First-principles data

## mullite-type Bi$_{2}$Fe$_{4}$O$_{9}$
r²SCAN results
formation energy: -1.55 eV per atom

## Ca$_{3}$Zn$_{4}$(0 0 1) (#71)
r²SCAN results
adsorption energy of whole N2 in r2SCAN: -0.49 eV

## Al3TiMo6N12 (P312)
r²SCAN results
formation energy: -0.98 eV per atom

## GaAl$_{2}$N$_{3}$ (#36)
an optimally tuned hybrid (PBE-based) results
tuned share of exact exchange at short range: 27.0 %
spread of the Wannier function that it's tuned on: 1.30 Å²

## La$_{2}$S$_{3}$ (#62)
HSE results
theoretical least direct gap: 1.76 eV
theoretical band gap with spin-orbit coupling: 1.72 eV
measured: La2S3 (phase not stated): band gap = 2.91 eV; La2S3 (γ, Th3P4-defect structure, I-43d): optical gap = 2.9 eV

## Li2NiTeO6 (P-31c)
HSE results
theoretical least direct gap: 3.39 eV
theoretical band gap with spin-orbit coupling: 3.37 eV

## W$_{3}$Tc (#65)
r²SCAN results
magnetic moment: 0.00 μB per atom

## MoNiB(0 0 1) (#62), NM calculation
r²SCAN results
work function: 4.80 eV

## Li$_{4}$Sr$_{3}$Si$_{2}$N$_{6}$ (#12)
r²SCAN results
formation energy: -1.07 eV per atom

## TaVNi (Cmcm)
r²SCAN results
shear modulus: 92 GPa
Young's modulus: 242 GPa

## BeCO$_{3}$(01-12) (#152)
r2SCAN+rVV10 results
semilocal ionisation energy: 8.21 eV
semilocal electron affinity: 1.54 eV

## CaHgSn(10-13) (#186)
r²SCAN results
surface energy: 0.74 J/m²

## Cs3LiAg2TeS2 (P21/m)
HSE06+D3 results
theoretical band gap: 2.07 eV

## Nb2MoSb (P42/mmc)
r²SCAN results
density: 9.48 g/cm³
energy above competing phases: 30 meV/atom
cohesive energy: 5.48 eV/atom
states at Fermi level: 0.49 per eV per atom

## Ni$_{2}$FeGa (#123), hydrogen interstitial (H$_{\mathrm{i}}$)
r²SCAN results
change of the cell's net moment with one H atom added: -1.92 μB

## Li2Rh2ZnAl2Si (P-4m2), (201) surface
r²SCAN results
surface energy: 1.29 J/m²

## CoNi$_{2}$B$_{3}$ (#63)
r²SCAN results
largest atomic moment: 0.64 μB
magnetisation: 0.00 T
size of the spin polarisation at Fermi level: 0.00 %
lead of parallel spins over the best other order: -15 meV per magnetic atom

## Ti$_{5}$MoSn$_{3}$ (#193)
r²SCAN results
shear modulus: 55 GPa
Young's modulus: 144 GPa

## Ca$_{23}$HgSb$_{8}$(BO$_{3}$)$_{8}$(1 0 -1) (#1)
r²SCAN results
remark: may be polar
surface energy: 0.83 J/m²

## Bi$_{2}$Si$_{2}$O$_{7}$ (#12), hydrogen interstitial (H$_{\mathrm{i}}$)
the study of a defect (r2SCAN, against HSE06's band edges) results
defect's formation energy in mid-gap, under the growth that favours it: 0.22 eV

## ordered Ni$_{3}$Ge$_{0.5}$Si$_{0.5}$ (#123)
r²SCAN results
bulk modulus: 227 GPa

## CaScMg$_{7}$Sn (#123)
r2SCAN, harmonic results
lowest optical phonon at Γ (negative if imaginary) by r2SCAN: 31 cm⁻¹
highest phonon at Γ without the LO shift by r2SCAN: 249 cm⁻¹
lowest phonon among the waves that double the cell (negative if imaginary) by r2SCAN: 19 cm⁻¹
most imaginary phonon (negative, or 0 if there is none) by r2SCAN: 0 cm⁻¹
top of the phonon spectrum by r2SCAN: 257 cm⁻¹
mean phonon frequency by r2SCAN: 161 cm⁻¹

## CuBe$_{5}$O$_{6}$ (#131)
r2SCAN+U results
largest atomic moment: 0.66 μB
magnetisation: 0.00 T
lead of parallel spins over the best other order: -3 meV per magnetic atom

## SnHPO$_{3}$ (#64)
an optimally tuned hybrid (PBE-based) results
tuned share of exact exchange at short range: 48.3 %
spread of the Wannier function that it's tuned on: 2.49 Å²

## MgHf$_{3}$C$_{2}$ (#194), helium interstitial (He$_{\mathrm{i}}$)
r²SCAN results
binding energy of one added He atom: -1.52 eV
volume that one added He atom takes up: 3.2 Å³
change of the cell's net moment with one He atom added: 0.00 μB

## Ir$_{2}$TlAs$_{2}$ (#139)
r²SCAN results
remark: with spin-orbit coupling
energy above competing phases: 127 meV/atom

## ordered Ge$_{0.25}$Si$_{0.75}$C (#31)
r2SCAN+rVV10 results
shear modulus: 191 GPa
Young's modulus: 444 GPa

## Zr$_{6}$Au$_{3}$C$_{4}$ (#166)
GGA-PBEsol results
volume: 15.6 Å³ per atom

## Ta$_{3}$ReSb$_{12}$O$_{32}$ (#1)
r²SCAN results
volume: 13.3 Å³ per atom

## PrOsSi (#129)
r²SCAN results
shear modulus: 51 GPa
Young's modulus: 127 GPa

## Ag$_{5}$Bi$_{4}$Se$_{4}$S$_{5}$(0 0 1) (#139)
r2SCAN+rVV10 results
surface energy: 0.53 J/m²

## VMnP (P-62m), (10-11) surface
r2SCAN+rVV10 results
surface energy: 2.27 J/m²